DFT results

crystal & space group & theory & formation energy [eV/atom] \\
\hline
tetragonal ZnAl$_{2}$S$_{4}$ (zinc aluminum sulfide) & I$\bar{4}$2m & r2SCAN meta-GGA & -1.2 \\
Se2Cl2 & Pcca & r²SCAN+D4 & -0.3 \\